orthorhombic HfO2 (hafnium dioxide) (Pca21), Zr on the Hf site by HSE06 (remark: this charge state isn't settled) → nearest-neighbour Zr–O distance, charge state +2 2.00 angstrom, Zr off-site displacement, q = +2 0.29 angstrom, nearest-neighbour Zr–O distance, charge state 0 2.02 angstrom, Zr off-site displacement, q = 0 0.01 angstrom, nearest-neighbour Zr–O distance, charge state -4 2.08 angstrom, Zr off-site displacement, q = -4 0.47 angstrom
wurtzite BeO (P63mc), Zr on Be's site by DD-RSH-CAM → nearest-neighbour Zr–O distance, charge state -1 2.02 angstrom, Zr off-site displacement, q = -1 0.52 angstrom, nearest-neighbour Zr–O distance, charge state -2 2.05 angstrom, Zr off-site displacement, q = -2 0.54 angstrom, nearest-neighbour Zr–O distance, charge state -4 2.01 angstrom, Zr off-site displacement, q = -4 0.38 angstrom
α-SnO (P4/nmm), Zr on Sn's site by r2SCAN+rVV10 → nearest-neighbour Zr–O distance, charge state +1 2.07 angstrom, Zr off-site displacement, q = +1 0.19 angstrom
alpha-TeO2 (P41212), Zr on Te's site by HSE06 (remark: this charge state isn't settled) → nearest-neighbour Zr–O distance, charge state +4 2.07 angstrom, Zr off-site displacement, q = +4 0.92 angstrom, nearest-neighbour Zr–O distance, charge state +3 2.06 angstrom, Zr off-site displacement, q = +3 0.91 angstrom, nearest-neighbour Zr–O distance, charge state 0 1.92 angstrom, Zr off-site displacement, q = 0 0.01 angstrom
yttrium aluminum garnet (Y3Al5O12), Zr on the Y site by DD-RSH-CAM → nearest-neighbour Zr–O distance, charge state +1 2.17 angstrom, Zr off-site displacement, q = +1 0.00 angstrom, nearest-neighbour Zr–O distance, charge state 0 2.26 angstrom, Zr off-site displacement, q = 0 0.00 angstrom, nearest-neighbour Zr–O distance, charge state -1 2.24 angstrom, Zr off-site displacement, q = -1 0.19 angstrom
rutile stannic oxide, Zr on the Sn site by r2SCAN (remark: this charge state isn't settled) → nearest-neighbour Zr–O distance, charge state +1 1.99 angstrom, Zr off-site displacement, q = +1 0.22 angstrom